Cu$_{3}$F$_{2}$S$_{2}$ (P2$_{1}$/c); HSE06; theoretical band gap E$_{g}$ 1.27 eV
intermetallic Ni$_{4}$Pt$_{3}$ (Immm); r²SCAN; real relative permittivity (n² − k²) at 633 nm -17; Im(ε) at 633 nm 24
TlAgMgSe$_{2}$ (thallium silver magnesium selenide) (Cmme); r2SCAN+rVV10; hole effective mass along a 0.31 m_0; effective hole mass along the crystallographic c axis 0.47 m_0; effective mass of holes in the b direction 0.85 m_0
MnN$_{2}$O$_{2}$ (P2$_{1}$/m); r2SCAN+rVV10; E$_{hull}$ 96 meV/atom; atomization energy per atom 4.92 eV atom⁻¹; mass per unit volume 2.47 g/cm^3
Pd8PtTe2 (C2/m); r²SCAN; minimum palladium–tellurium bond distance d$_{min}$ 2.61 Å; minimum palladium–platinum bond distance d$_{min}$ 2.74 Å
ZrAuZn2 (Cmcm); r²SCAN; mean Zr Bader volume 15.3 Å^3; mean Au Bader volume 23.4 Å^3; mean Zn Bader volume 14.6 Å^3
intermetallic Ba$_{2}$Ca$_{6}$Ir (Fm$\bar{3}$m); r²SCAN; mass per unit volume 3.01 g/cm^3
La$_{3}$AlC$_{3}$ (lanthanum aluminum carbide) (Pmma); r2SCAN+rVV10; intraband plasma frequency 2.62 eV; root mean square (RMS) electron velocity on the Fermi surface 3.39 ×10⁵ m/s; ρ$_{0}$ × λ 26.9 ×10⁻¹⁶ Ω m²; minimum plasma energy ħω_p 1.82 eV; maximum plasma energy ħω_p 2.98 eV; resistivity–mean free path product along the best axis 20.8 ×10⁻¹⁶ Ω m²